Computed values

compound  symmetry  case  functional  mean distance to the nearest neighbour [Å]  shortest distance from Zr to its first shell of neighbours [Å]  longest distance from Zr to its first shell of neighbours [Å]
GaAgNi8Zr2  #160  (0001) plane strained biaxially by -3%, remaining dimensions unchanged  PBE  2.476  2.745  2.925